## Σ53 (720)[001] symmetric tilt grain boundary in fcc Cu
DFT-PBEsol results
remark: not checked against measurements
interfacial work of separation: 2.93 J m-2

## fcc Ir(001)/N/fcc Ir(001) junction with 6.8 N atoms per nm², stacking from bottom to top, close-packed rows parallel
RPBE results
remark: the same calculation in r2SCAN missed its lab check; an idealized interface
work of separation W_sep at the weakest plane: 2.72 J m-2

## the Σ51 (117)[1-10] symmetric tilt grain boundary in diamond-cubic C
DFT-PBEsol results
remark: not checked against measurements; a lower structure may exist; may not be converged
interfacial work of separation: 7.36 J m-2

## Σ9 (221)[1-10] symmetric tilt grain boundary in bcc W
DFT-r2SCAN results
remark: not checked against measurements
interfacial work of separation: 4.91 J m-2

## Σ21 (4-21)[11-2] symmetric tilt grain boundary in L12 Al3Sc
RPBE results
remark: not checked against measurements
interfacial work of separation: 1.84 J m-2

## 3.4 O atoms per nm² between two CsCl-type NiAl(110) crystals, stacking from bottom to top, close-packed rows parallel
DFT-PBEsol results
remark: the same calculation in r2SCAN missed its lab check; an idealized interface
work of separation W_sep at the weakest plane: 3.02 J m-2

## Σ27 (115)[1-10] symmetric tilt grain boundary in bcc Mo
DFT-PBEsol results
remark: not checked against measurements
interfacial work of separation: 4.78 J m-2

## Σ17(334)[1-10] STGB in rocksalt MgO
DFT-PBEsol results
remark: not checked against measurements
interfacial work of separation: 2.89 J m-2

## Σ = 19 (331)[1-10] symmetrical tilt GB in fcc Al
DFT-r2SCAN results
remark: not checked against measurements
interfacial work of separation: 1.60 J m-2

## bcc Mo(110) / 7.5 Cl atoms per nm² / CsCl-type NiAl(110) junction, bottom-to-top order, 9:6 surface-cell match, maximum strain 2.5%, 16° twist between close-packed rows of successive crystals
DFT-r2SCAN results
remark: this method missed its lab check; an idealized interface
work of separation W_sep at the weakest plane: 0.26 J m-2

## the Σ5 (001) twist grain boundary in CsCl-type IrAl
DFT-r2SCAN results
remark: not checked against measurements; a lower structure may exist
interfacial work of separation: 3.57 J m-2

## Σ = 17 [001](410) symmetrical tilt boundary in diamond cubic germanium
DFT-PBEsol results
remark: not checked against measurements
interfacial work of separation: 1.60 J m-2